Calculated properties

## Zr₃CuAs (Cmcm)
BEEF-vdW results
density of states N(E) averaged over approximately E_F ± 0.2 eV: 0.882 states/eV per atom

## Ag₂HgSnSTe₃ (Cm), +1.6% equibiaxial strain in (010), other strain components zero
PBEsol0 results
calculated direct band gap: 0.906 eV

## Pb2CdZnSe4 (Pm)
HSE06 hybrid DFT results
calculated energy band gap: 1.95 eV

## TiIr2Ni (I-4m2)
GAM results
formation energy per atom: -0.39 eV/atom